DFT results

We ran rev-vdW-DF2 on an ordered monolayer of the amine C6H7N (R-NH2 → RNH2*, R = phenyl) on clean Cu(111) (3.64 molecules/nm², 1 per cell) (remark: this kind of calculation missed its lab check; such tilts were far too large) and found that its tilt of the tails from the surface normal is 43 degrees.